First-principles data

When a (100) slab of monoclinic AgAlCu (space group P2_1/m, monoclinic) (8.2 Å thin film) is calculated with r²SCAN, the WF is 4.16 eV.

When AgTeCl5F (space group I4mm) is calculated with PBEsol+D3(BJ), the DOS within ~0.4 eV of EF is 0.178 states/eV per atom.

We ran TM on a (001) slab of orthorhombic SiTiW (space group Pnma, orthorhombic) (8.0 Å thin film) and found that its WF is 4.58 eV.

When a (110) slab of tetragonal aluminium nitride (space group P4_2/mnm, tetragonal) (5.6 Å thin film) is calculated with LDA, the computed band gap is 1.76 eV. Experimentally, bulk AlN (wurtzite, P63mc) has a band gap of 6.2 eV (298 K).

We ran MACE-MPA-0 (machine-learned potential) on tetragonal Co3NiPt4 (space group I4/mmm, tetragonal) and found that its single-crystal elastic constant C44 is 128.2 GPa, its Poisson's ratio from the Hill-averaged bulk and shear moduli is 0.308, its polycrystalline P-wave velocity is 4.864 km/s, its vt (polycrystal) is 2.559 km/s and its θD^el is 357.6 K.

We ran HSE06 on the (10-10) surface of Sr5Mg (space group P-62m) (6.1 Å film) (remark: doubtful: it includes the strain energy of another functional's geometry) and found that its surface energy is 0.39 J m⁻².

When a (10-11) slab of hexagonal Ag2Au3In3 (space group P6_3/mcm, hexagonal) (11.0 Å thin film) is calculated with WC (remark: doubtful: it includes the strain energy of another functional's geometry), the surface energy is 0.93 J m⁻².

When a substitutional selenium impurity at the sulfur site (Se_S) (site 3 of 6) in trigonal Cd2MgS6Zn3 (space group P3m1, trigonal) (1-in-24 replacement) is calculated with PBEsol, the substitutional energy is 0.39 eV.

We ran r2SCAN+SOC on tetragonal Nb3Si2 (space group P4/mbm, tetragonal) and found that its DOS within ~0.4 eV of EF is 0.539 states/eV per atom.

When a neutral vacant lanthanum site (Va_La) in inverse perovskite InLa3N (40-atom supercell, referenced to the pure elements) is calculated with r²SCAN (remark: doubtful), the defect formation enthalpy ΔHf is 2.08 eV.

When hexagonal ordered Ta0.5Nb0.5Pd3 (space group P-6m2, hexagonal) is calculated with vdW-DF3-opt2, the mean atomic volume is 15.3 A^3/atom.

We ran PET-OMat-S (machine-learned potential) on a (100) slab of tetragonal SrTe3 (space group P-42_1m, tetragonal) (15.5 Å thin film) and found that its surface energy is 0.01 J m⁻².